Computed values

We ran DFT (LDA) on KMgAgTe2 (space group #119) and found that its volume per atom is 28.4 A^3/atom. We ran DFT-PBEsol on Ga4PAs2Sb (space group #25) and found that its formation energy is -0.26 eV/atom. When SbGaSe2Te (space group Cm) is calculated with DFT (LDA) (remark: doubtful: it includes the strain energy of another functional's geometry), the formation energy is -0.26 eV/atom. We ran PBEsol+DMFT on NbCo3Si4 (space group R3) and found that its maximum PM-phase persistent d-shell moment is 0.181 μB, its maximum equal-time d-shell moment is 1.724 μB and its quasiparticle mass enhancement is 1.305. When VRhZn (space group #129) (-2% isotropic strain within the (001) plane) is calculated with optB88-vdW, the E_strain is 7.669 meV/atom and the mean in-plane normal stress in the tension-positive convention is -4.489 GPa. We ran DD-RSH-CAM on CBrN (space group Pmmn) (at 6 GPa) and found that its calculated smallest direct gap is 7.693 eV. When SrZn2Cl5F (space group #8) is calculated with r2SCAN+D4 (remark: doubtful: the cell and its end members may not have kept one structure), the mixing energy relative to SrZn2F6 and SrZn2Cl6 in the C2/m structure is 35.98 meV/atom. When V4C2SSe (space group #187) (cell parameters taken from Ti4C2SSe) is calculated with DFT-r2SCAN, the mean nearest-neighbour (NN) spacing is 2.239 Å and the average nearest-neighbor distance at the 3-coordinate V site is 2.105 Å. We ran SCAN on YAlCO (space group #186) and found that its volume per atom is 13.3 A^3/atom. We ran DFT-r2SCAN on LaRu2SiAs (space group I4mm) (at 2 GPa) (remark: without LO-TO splitting) and found that its highest phonon wavenumber at q = 0 (without LO–TO splitting) is 378 cm^-1. We ran DFT-PBEsol on GaAl2As2Sb (space group #6) (remark: without LO-TO splitting) and found that its highest phonon wavenumber at q = 0 (without LO–TO splitting) is 358 cm^-1. We ran DFT-r2SCAN on Ag3CuAu2Sn2 (space group Amm2) and found that its volumetric mass density is 11.61 g/cm^3, its mean nearest-neighbour (NN) spacing is 2.846 Å, its lattice parameter along the a axis is 4.692 Å, its lattice parameter b is 5.966 Å, its cell parameter along the c axis is 10.41 Å and its average nearest-neighbor distance at the 12-coordinate Au site is 2.958 Å. We ran DFT-r2SCAN on ordered Sn0.5Ge0.2Si0.3 (space group #44) (-2.4% biaxial strain in (100), no Poisson relaxation) and found that its calculated band gap Eg is 0.00 eV. When Ba3In2O5Se (space group #123) is calculated with DFT-r2SCAN, the minimum optical phonon frequency ω_min at the Γ point (imaginary modes negative) is 51.81 cm^-1. When FrAu3S2 (space group #164) is calculated with DFT-r2SCAN, the minimum optical phonon frequency ω_min at the Γ point (imaginary modes negative) is 35.01 cm^-1, the direction-averaged optical dielectric constant is 4.940, the n_avg (long-wavelength limit, mean over directions) is 2.223 and the extraordinary minus ordinary refractive index is -0.426. When NaBrF2 (space group #194) (P = 4 GPa) is calculated with DFT-PBEsol (remark: doubtful), the static k value is 5.4.